O diffusion along the coincidence interface of Ru(0001) with β-Si3N4(0001), matched at 25:3 surface cells, rotated by 30°, Si3N4 strained by 2.6% and 2.6% by RPBE (remark: the same calculation in r2SCAN missed its lab check; an idealized interface) → interstitial O Em ∥ [2-1-10] 1.79 eV, interstitial O Em ∥ [01-10] 1.79 eV
oxygen diffusion in bulk body-centered cubic niobium by r²SCAN (remark: this method missed its lab check) → energy barrier for interstitial O migration 1.10 eV